formula & space group & functional & remark & energy of mixing from Ti3Pt2Ni and Zr3Pt2Ni in the P21/m structure [meV/atom] \\
\hline
Zr5TiPt4Ni2 & Pm & r²SCAN & doubtful: the cell and its end members may not have kept one structure & 7.909 \\